{"compound": "molybdenum", "system": "+4.5% shear, axes [001] and [110]", "method": "PBEsol", "mean nearest-neighbour (NN) spacing [Å]": 2.653, "distance from molybdenum to the closest atom in its first coordination shell [Å]": 2.653, "maximum first-shell bond length around molybdenum [Å]": 2.768}
{"compound": "CuNi₂Si", "space_group": "Fm-3m, no. 225", "system": "with the lattice vectors of LiNi₂Si", "method": "r2SCAN", "mean nearest-neighbour (NN) spacing [Å]": 2.378, "Cu-site bond length averaged over the 8 nearest neighbours [Å]": 2.378}
{"compound": "MgZnO₂", "space_group": "P-4m2, no. 115", "system": "+2% (100) biaxial strain, out-of-plane dimension fixed", "method": "PBEsol", "mean nearest-neighbour (NN) spacing [Å]": 1.995, "distance from magnesium to the closest atom in its first coordination shell [Å]": 1.990, "maximum first-shell bond length around magnesium [Å]": 1.998}
{"compound": "3C-silicon carbide", "system": "+2% [110] uniaxial strain, lateral dimensions fixed", "method": "PBEsol", "mean nearest-neighbour (NN) spacing [Å]": 1.891, "distance from carbon to the closest atom in its first coordination shell [Å]": 1.891, "maximum first-shell bond length around carbon [Å]": 1.907}
{"compound": "Pb₃NBi", "space_group": "Pm-3m, no. 221", "system": "with the lattice vectors of Ca₃NBi", "method": "PBEsol", "mean nearest-neighbour (NN) spacing [Å]": 2.626, "Pb-site bond length averaged over the 2 nearest neighbours [Å]": 2.425}
{"compound": "ScGaN₂", "space_group": "P3m1, no. 156", "system": "+3% (0001) biaxial strain, out-of-plane dimension fixed", "method": "PBEsol", "mean nearest-neighbour (NN) spacing [Å]": 2.018, "distance from gallium to the closest atom in its first coordination shell [Å]": 1.966, "maximum first-shell bond length around gallium [Å]": 2.067}
{"compound": "Hf2ZrC2N", "space_group": "P-3m1", "system": "on the lattice of Hf2TaC2N", "method": "PBEsol", "mean nearest-neighbour (NN) spacing [Å]": 2.236, "Zr-site bond length averaged over the 6 nearest neighbours [Å]": 2.294}
{"compound": "TlYTe₂", "space_group": "R-3m, no. 166", "system": "with the lattice vectors of KYTe₂", "method": "PBEsol", "mean nearest-neighbour (NN) spacing [Å]": 3.174, "Tl-site bond length averaged over the 6 nearest neighbours [Å]": 3.438}
{"compound": "tantalum phosphide", "space_group": "P6₃/mmc, no. 194", "system": "with the lattice vectors of VP", "method": "PBEsol", "mean nearest-neighbour (NN) spacing [Å]": 2.369, "Ta-site bond length averaged over the 6 nearest neighbours [Å]": 2.369}
{"compound": "CuAg₂Sn", "space_group": "Fm-3m, no. 225", "system": "with the lattice vectors of LiAg₂Sn", "method": "PBEsol", "mean nearest-neighbour (NN) spacing [Å]": 2.835, "Cu-site bond length averaged over the 8 nearest neighbours [Å]": 2.835}
{"compound": "scandium tantalate", "space_group": "I-4m2, no. 119", "system": "with the lattice vectors of YTaO₄", "method": "PBEsol", "mean nearest-neighbour (NN) spacing [Å]": 2.039, "Sc-site bond length averaged over the 4 nearest neighbours [Å]": 2.124}
{"compound": "Nowotny–Juza lithium zinc phosphide", "system": "-1.5% [001] uniaxial strain, lateral dimensions fixed", "method": "PBEsol", "mean nearest-neighbour (NN) spacing [Å]": 2.449, "distance from zinc to the closest atom in its first coordination shell [Å]": 2.449, "maximum first-shell bond length around zinc [Å]": 2.449}
{"compound": "A15 Nb3Ga", "space_group": "Pm-3n", "system": "on the lattice of Nb3Sn", "method": "r2SCAN", "mean nearest-neighbour (NN) spacing [Å]": 2.729, "Ga-site bond length averaged over the 12 nearest neighbours [Å]": 2.964}
{"compound": "TaHf₂C₃", "space_group": "P-3m1, no. 164", "system": "with the lattice vectors of TaNb₂C₃", "method": "PBEsol", "mean nearest-neighbour (NN) spacing [Å]": 2.212, "Hf-site bond length averaged over the 6 nearest neighbours [Å]": 2.240}
{"compound": "AlB2-type hafnium diboride", "space_group": "P6/mmm, no. 191", "system": "+3% shear, axes [1-100] and [11-20]", "method": "PBEsol", "mean nearest-neighbour (NN) spacing [Å]": 2.014, "distance from hafnium to the closest atom in its first coordination shell [Å]": 2.479, "maximum first-shell bond length around hafnium [Å]": 2.512}
{"compound": "SrSnGe", "space_group": "P-6m2, no. 187", "system": "with the lattice vectors of SrAlGe", "method": "PBEsol", "mean nearest-neighbour (NN) spacing [Å]": 2.783, "Sn-site bond length averaged over the 3 nearest neighbours [Å]": 2.476}
{"compound": "Ca₃AsCl₃", "space_group": "Pm-3m, no. 221", "system": "with the lattice vectors of Ca₃PCl₃", "method": "PBEsol", "mean nearest-neighbour (NN) spacing [Å]": 2.813, "As-site bond length averaged over the 6 nearest neighbours [Å]": 2.813}
{"compound": "HfTaCN", "space_group": "P4/mmm, no. 123", "system": "with the lattice vectors of TiTaCN", "method": "PBEsol", "mean nearest-neighbour (NN) spacing [Å]": 2.166, "Hf-site bond length averaged over the 6 nearest neighbours [Å]": 2.166}
{"compound": "NaCl", "space_group": "Fm-3m", "system": "on the lattice of NaBr", "method": "PBEsol", "mean nearest-neighbour (NN) spacing [Å]": 2.958, "Cl-site bond length averaged over the 6 nearest neighbours [Å]": 2.958}
{"compound": "copper gallium diselenide", "space_group": "I-42d, no. 122", "system": "with the lattice vectors of CuGaS₂", "method": "PBEsol", "mean nearest-neighbour (NN) spacing [Å]": 2.267, "Se-site bond length averaged over the 4 nearest neighbours [Å]": 2.282}
{"compound": "LiRhAl2", "space_group": "Fm-3m", "system": "on the lattice of LiRhGa2", "method": "PBEsol", "mean nearest-neighbour (NN) spacing [Å]": 2.594, "Al-site bond length averaged over the 8 nearest neighbours [Å]": 2.594}
{"compound": "aluminum arsenide", "system": "with the lattice vectors of AlP", "method": "PBEsol", "mean nearest-neighbour (NN) spacing [Å]": 2.369, "As-site bond length averaged over the 4 nearest neighbours [Å]": 2.369}
{"compound": "HfTa3Al2C2", "space_group": "P3m1", "system": "on the lattice of HfZr3Al2C2", "method": "PBEsol", "mean nearest-neighbour (NN) spacing [Å]": 2.438, "Ta-site bond length averaged over the 3 nearest neighbours [Å]": 2.236}
{"compound": "Ti₃NbCN₃", "space_group": "P4mm, no. 99", "system": "with the lattice vectors of Ti₃HfCN₃", "method": "r2SCAN", "mean nearest-neighbour (NN) spacing [Å]": 2.134, "Nb-site bond length averaged over the 6 nearest neighbours [Å]": 2.190}
{"compound": "NaO₃Br", "space_group": "R3m, no. 160", "method": "r2SCAN", "remark": "doubtful", "mean nearest-neighbour (NN) spacing [Å]": 1.818}
{"compound": "Pd", "space_group": "Fm-3m", "system": "+2.4% uniaxial strain along [001], other dimensions held", "method": "PBEsol", "mean nearest-neighbour (NN) spacing [Å]": 2.740, "distance from palladium to the closest atom in its first coordination shell [Å]": 2.740, "maximum first-shell bond length around palladium [Å]": 2.773}
{"compound": "Ag₃Rh", "space_group": "P-6m2, no. 187", "system": "with the lattice vectors of Ru₃Rh", "method": "PBEsol", "mean nearest-neighbour (NN) spacing [Å]": 2.632, "Ag-site bond length averaged over the 12 nearest neighbours [Å]": 2.667}
{"compound": "SrAl₄", "space_group": "I4/mmm, no. 139", "system": "with the lattice vectors of SrGa₄", "method": "r2SCAN", "mean nearest-neighbour (NN) spacing [Å]": 2.729, "avg. 1NN shell distance (Al site) [Å]": 2.615}
{"compound": "InGaN2", "space_group": "R3m", "system": "+3.6% uniaxial strain along [0001], other dimensions held", "method": "PBEsol", "mean nearest-neighbour (NN) spacing [Å]": 2.021, "distance from indium to the closest atom in its first coordination shell [Å]": 2.129, "maximum first-shell bond length around indium [Å]": 2.220}
{"compound": "InAlP₂", "space_group": "P-4m2, no. 115", "system": "with the lattice vectors of GaAlP₂", "method": "PBEsol", "mean nearest-neighbour (NN) spacing [Å]": 2.328, "In-site bond length averaged over the 4 nearest neighbours [Å]": 2.437}
{"compound": "CaF2-type PtGa₂", "system": "-3% (110) biaxial strain, out-of-plane dimension fixed", "method": "PBEsol", "mean nearest-neighbour (NN) spacing [Å]": 2.505, "distance from gallium to the closest atom in its first coordination shell [Å]": 2.505, "maximum first-shell bond length around gallium [Å]": 2.520}
{"compound": "InAl₂PAs₂", "space_group": "P3m1, no. 156", "system": "-2.25% [1-100] uniaxial strain, lateral dimensions fixed", "method": "PBEsol", "mean nearest-neighbour (NN) spacing [Å]": 2.426, "distance from phosphorus to the closest atom in its first coordination shell [Å]": 2.366, "maximum first-shell bond length around phosphorus [Å]": 2.427}